| crystal | system | method | remark | result |
|---|---|---|---|---|
| an isolated pair of neutral Ni and Zn atoms | lowest electronic state found, head-on collision, by centre-of-mass energy | scalar-relativistic CCSD(T) | not checked against measurements | distance of closest approach r$_{0}$ at E = 1 eV 1.870 Å; distance of closest approach r$_{0}$ at E = 3 eV 1.698 Å; distance of closest approach r$_{0}$ at E = 10 eV 1.458 Å; distance of closest approach r$_{0}$ at E = 30 eV 1.233 Å; distance of closest approach r$_{0}$ at E = 100 eV 0.982 Å; distance of closest approach r$_{0}$ at E = 300 eV 0.763 Å |
| rubidium–iodine neutral-atom pair in isolation | lowest-energy state found, zero impact parameter, as a function of c.m. collision energy | scalar-relativistic ωB97M-V | not checked against measurements | distance of closest approach r$_{0}$ at E = 1 eV 2.265 Å; distance of closest approach r$_{0}$ at E = 3 eV 2.159 Å; distance of closest approach r$_{0}$ at E = 10 eV 1.929 Å; distance of closest approach r$_{0}$ at E = 30 eV 1.616 Å; distance of closest approach r$_{0}$ at E = 100 eV 1.261 Å; distance of closest approach r$_{0}$ at E = 300 eV 0.960 Å |
| carbon–antimony neutral-atom pair in isolation | lowest-energy state found, zero impact parameter, as a function of c.m. collision energy | scalar-relativistic PBE0 | not checked against measurements | distance of closest approach r$_{0}$ at E = 1000 eV 0.4297 Å; distance of closest approach r$_{0}$ at E = 3000 eV 0.2729 Å |
| an isolated pair of neutral Br and La atoms | lowest electronic state found, head-on collision, by centre-of-mass energy | scalar-relativistic Hartree-Fock | not checked against measurements | distance of closest approach r$_{0}$ at E = 1000 eV 0.692 Å; distance of closest approach r$_{0}$ at E = 3000 eV 0.4865 Å |
| an isolated pair of neutral Be and Xe atoms | lowest electronic state found, head-on collision, by centre-of-mass energy | scalar-relativistic LDA | not checked against measurements | distance of closest approach r$_{0}$ at E = 1000 eV 0.3812 Å; distance of closest approach r$_{0}$ at E = 3000 eV 0.2365 Å |
| rubidium–tungsten neutral-atom pair in isolation | lowest-energy state found, zero impact parameter, as a function of c.m. collision energy | scalar-relativistic Hartree-Fock | not checked against measurements; lacks spin-orbit coupling, which matters here | distance of closest approach r$_{0}$ at E = 1 eV 2.704 Å; distance of closest approach r$_{0}$ at E = 3 eV 2.283 Å; distance of closest approach r$_{0}$ at E = 10 eV 1.854 Å; distance of closest approach r$_{0}$ at E = 30 eV 1.531 Å; distance of closest approach r$_{0}$ at E = 100 eV 1.207 Å |
| chlorine–calcium neutral-atom pair in isolation | lowest-energy state found, zero impact parameter, as a function of c.m. collision energy | scalar-relativistic MP2 | not checked against measurements | distance of closest approach r$_{0}$ at E = 3000 eV 0.2974 Å |
| vanadium–krypton neutral-atom pair in isolation | lowest-energy state found, zero impact parameter, as a function of c.m. collision energy | scalar-relativistic ωB97M-V | not checked against measurements | distance of closest approach r$_{0}$ at E = 1 eV 2.231 Å; distance of closest approach r$_{0}$ at E = 3 eV 1.953 Å; distance of closest approach r$_{0}$ at E = 10 eV 1.651 Å; distance of closest approach r$_{0}$ at E = 30 eV 1.364 Å; distance of closest approach r$_{0}$ at E = 100 eV 1.058 Å; distance of closest approach r$_{0}$ at E = 300 eV 0.807 Å |
| argon–iodine neutral-atom pair in isolation | lowest-energy state found, zero impact parameter, as a function of c.m. collision energy | scalar-relativistic Hartree-Fock | not checked against measurements | distance of closest approach r$_{0}$ at E = 1000 eV 0.602 Å; distance of closest approach r$_{0}$ at E = 3000 eV 0.4054 Å |
| barium–bismuth neutral-atom pair in isolation | lowest-energy state found, zero impact parameter, as a function of c.m. collision energy | scalar-relativistic MP2 | not checked against measurements | distance of closest approach r$_{0}$ at E = 300 eV 1.073 Å; distance of closest approach r$_{0}$ at E = 1000 eV 0.799 Å; distance of closest approach r$_{0}$ at E = 3000 eV 0.585 Å |
| copper–indium neutral-atom pair in isolation | lowest-energy state found, zero impact parameter, as a function of c.m. collision energy | scalar-relativistic r²SCAN | not checked against measurements | distance of closest approach r$_{0}$ at E = 1 eV 1.859 Å; distance of closest approach r$_{0}$ at E = 3 eV 1.762 Å; distance of closest approach r$_{0}$ at E = 10 eV 1.579 Å; distance of closest approach r$_{0}$ at E = 30 eV 1.357 Å; distance of closest approach r$_{0}$ at E = 100 eV 1.100 Å; distance of closest approach r$_{0}$ at E = 300 eV 0.860 Å |
| an isolated pair of neutral N and O atoms | lowest electronic state found, head-on collision, by centre-of-mass energy | scalar-relativistic Hartree-Fock | not checked against measurements | distance of closest approach r$_{0}$ at E = 1000 eV 0.2328 Å; distance of closest approach r$_{0}$ at E = 3000 eV 0.1282 Å |
| iron–cesium neutral-atom pair in isolation | lowest-energy state found, zero impact parameter, as a function of c.m. collision energy | scalar-relativistic Hartree-Fock | not checked against measurements | distance of closest approach r$_{0}$ at E = 3 eV 2.409 Å; distance of closest approach r$_{0}$ at E = 10 eV 1.821 Å; distance of closest approach r$_{0}$ at E = 30 eV 1.451 Å; distance of closest approach r$_{0}$ at E = 100 eV 1.122 Å; distance of closest approach r$_{0}$ at E = 300 eV 0.874 Å; distance of closest approach r$_{0}$ at E = 1000 eV 0.626 Å |
| an isolated pair of neutral Zr and Hg atoms | lowest electronic state found, head-on collision, by centre-of-mass energy | scalar-relativistic ωB97M-V | not checked against measurements | distance of closest approach r$_{0}$ at E = 1000 eV 0.732 Å; distance of closest approach r$_{0}$ at E = 3000 eV 0.533 Å |
| gallium–rhenium neutral-atom pair in isolation | lowest-energy state found, zero impact parameter, as a function of c.m. collision energy | scalar-relativistic PBE0 | not checked against measurements; lacks spin-orbit coupling, which matters here | distance of closest approach r$_{0}$ at E = 1 eV 1.915 Å; distance of closest approach r$_{0}$ at E = 3 eV 1.809 Å; distance of closest approach r$_{0}$ at E = 10 eV 1.617 Å; distance of closest approach r$_{0}$ at E = 30 eV 1.393 Å; distance of closest approach r$_{0}$ at E = 100 eV 1.118 Å |
| argon–calcium neutral-atom pair in isolation | lowest-energy state found, zero impact parameter, as a function of c.m. collision energy | scalar-relativistic LDA | not checked against measurements | distance of closest approach r$_{0}$ at E = 1 eV 2.233 Å; distance of closest approach r$_{0}$ at E = 3 eV 1.946 Å; distance of closest approach r$_{0}$ at E = 10 eV 1.630 Å; distance of closest approach r$_{0}$ at E = 30 eV 1.319 Å; distance of closest approach r$_{0}$ at E = 100 eV 0.972 Å; distance of closest approach r$_{0}$ at E = 300 eV 0.721 Å |